Simulation summary

We ran r2SCAN+rVV10 on a film of MoO2(101) (P4_2/mnm) on MgI2(0001) (P-3m1) (remark: this method failed a lab check: work of separation) and found that its ideal work of separation is 0.357 J m-2.
When a film of TeO3(0001) (R-3c) on SeO2(100) (P4_2/mbc) is calculated with r2SCAN+rVV10, the ideal work of separation is 0.702 J m-2, the d_min (film–substrate) is 1.99 angstrom and the interface dipole potential step ΔV is 0.0624 eV.